Calculated properties

Ag3Sb (Pmmn), structure optimized with r2SCAN, axes chosen so that b > c > a by GGA-PBEsol => a-axis ρ₀λ figure of merit in the constant-mean-free-path approximation 20.0 ×10⁻¹⁶ Ω m², ρλ along the b axis at constant λ 21.1 ×10⁻¹⁶ Ω m², c-axis ρ₀λ figure of merit in the constant-mean-free-path approximation 27.6 ×10⁻¹⁶ Ω m², ρλ product (constant mean free path, from the direction-averaged conductivity) 22.5 ×10⁻¹⁶ Ω m²
process e⁻ + SnH2(NH3) → SnH2⁻ + NH3 (DEA, gas phase) by CCSD(T)//ωB97X-D3(BJ) (remark: not checked against measurements) => Eth (thermochemical, 0 K) -0.39 eV